{"formula": "trigonal RbNaRuF6", "sg": "P312", "xc": "LDA", "formation energy from the elements [eV per atom]": -2.51}